DFT results

| Crystal | Symmetry | System | Theory | Remark | Surface energy γ [J m⁻²] |
|---|---|---|---|---|---|
| Cs2GeBr6 | Fm-3m | (110) surface, 15.1 Å film | PBEsol | - | 0.10 |
| Nb<sub>4</sub>VGa<sub>3</sub>(101) surface | I4/mcm | 6.7 Å thick | SevenNet-0 (machine-learned potential) | - | 2.09 |
| ZrNiSi(100) surface | Imm2 | 7.8 Å thick | PET-OMat-S (machine-learned potential) | - | 2.18 |
| UPb2 | Cmmm | (100) surface, 6.7 Å film | LDA | doubtful: it includes the strain energy of another functional's geometry | 0.77 |